Computed values

At the DFT (r2SCAN) level, Ar migration by the interstitial mechanism in Ta2N (space group P-31m) (at the highest saddle for diffusion within the (001) plane, Ar next to 6 Ta and 4 N) shows a closest Ar-Ta contact of 2.39 Å, a closest Ar-N contact of 2.58 Å, a distance from Ar to the nearest ideal Ta lattice site of 1.98 Å and a site-to-site distance d for the Ar jump of 1.51 Å.